hexagonal Zr5CdPb3 in P63/mcm, No. 193 | the Boltzmann equation for a metal (on r²SCAN's electron-phonon coupling, with PBEsol's spin-orbit correction) | r2SCAN electron mean free path at room temperature, including any spin-orbit correction 2.7 nm | r2SCAN electron-phonon resistivity at room temperature, SOC-corrected where applicable 95.58 micro-ohm cm | line resistivity at 8 nm linewidth and 300 K (square cross-section, r2SCAN with any spin-orbit coupling correction) 51.4 micro-ohm cm | Drude momentum relaxation time of electrons at room temperature in r2SCAN, with any spin-orbit coupling correction included 8.1 fs | ratio of the largest to the smallest principal resistivity 4.79 | lowest principal resistivity ρ_min at room temperature (phonon scattering only) 45.15 micro-ohm cm
tetragonal NH4Cu4(PO3F)4Cl in P4/nmm, No. 129 | DFT-r2SCAN | first peak position above the first inflection point 0.4 eV
triclinic (C4H4N2)(C2I2) in P-1, No. 2 | r²SCAN+rVV10 | E_f 0.31 eV atom⁻¹
MgZnTe2 in P-4m2 | strained cells' stresses (r²SCAN+rVV10) | AMSET input longitudinal modulus 68 GPa